r2SCAN meta-GGA predicts that ZnAl2SnAs4 (space group I-42m) has an E$_{f}$ of -0.44 eV/atom.
r2SCAN meta-GGA gives Pd3USe4 (space group Pm-3n) an E$_{f}$ of -0.82 eV/atom.
r2SCAN meta-GGA predicts that Sc2TiPt6Al3 (space group I4/mmm) has an E$_{f}$ of -1.13 eV/atom.
r2SCAN meta-GGA gives SrCa$_{3}$ZnSi$_{7}$ (space group P$\bar{6}$m2, #187) an E$_{f}$ of -0.42 eV/atom.